Simulation summary

Q: What does DFT-r2SCAN give for NaAcSbH in P-6m2 (+2% [0001] uniaxial strain)?
A: The frequency of the lowest Γ-point optical mode (negative values denote imaginary frequencies) is 60.26 1/cm.

Task: estimate the vdW-DF2 result for YAu2In in Fm-3m (keeping the ZrAu2In lattice).
Answer: electronic DOS in a window of about ±0.2 eV centered on the Fermi energy 0.459 states/eV per atom

Q: What does DFT-PBEsol give for CaSb2SnO6 in R3 (shear strain of +0.75% between the [1-100] and [0001] directions)?
A: The average nearest-neighbour interatomic distance is 2.054 angstrom, the shortest O nearest-neighbour distance is 2.021 angstrom and the maximum distance from O to its first-shell neighbors is 2.211 angstrom.

Q: What does DFT (LDA) give for VSi2I6 in C2/m?
A: The formation energy per atom is -0.6 eV atom⁻¹.

Q: What does BEEF-vdW give for HgZn3S2Se2 in Pmm2?
A: The frequency of the lowest Γ-point optical mode (negative values denote imaginary frequencies) is 28.61 1/cm.

Task: estimate the SCAN+rVV10 result for LaTaN2Se in P4mm.
Answer: formation energy per atom -1.6 eV atom⁻¹

Task: estimate the DFT-r2SCAN result for Sr2CuO4 in I4/mmm (P = 16 GPa).
Answer: (V − V_0)/V_0 -9.856 %

Task: estimate the DFT-PBEsol result for WNbCSi in Pmm2.
Answer: frequency of the lowest Γ-point optical mode (negative values denote imaginary frequencies) 105.2 1/cm

Q: What does SG4 give for Sr2AgAl in P4/mmm?
A: The mean Fermi speed is 3.963 10⁵ m/s.

Q: What does PBE0 give for CsRb2As in Fm-3m (on the lattice of CsK2As)?
A: The calculated min. direct gap is 2.504 eV.

Task: estimate the DFT-r2SCAN result for Mn6Zn2CN in Fm-3m (remark: doubtful: two programs disagree under PBEsol).
Answer: calculated density 6.415 g/cm³ and average nearest-neighbour interatomic distance 2.153 angstrom

Q: What does PET-MAD-S 1.6+D3(BJ) (machine-learned potential) give for Y2SSe2 in Immm?
A: The bulk modulus is 47 GPa.

Task: estimate the HSE06+D3(BJ) result for Bi2SSe2 in C2/m.
Answer: calculated VBM–CBM gap 1.4 eV

Task: estimate the r2SCANh result for CsCl-type BaTe (P = 6 GPa).
Answer: calculated VBM–CBM gap 1.3 eV

Task: estimate the DFT-PBEsol result for TiRhPtAu in Pmmm.
Answer: Debye temperature derived from elastic moduli 369.5 K

Task: estimate the DFT-HSE06 result for Sn2Ge3S2Se3 in R3m (remark: doubtful: the gap is so narrow that the bands may be inverted).
Answer: direction-averaged hole mass m_h (harmonic mean) 0.364 m0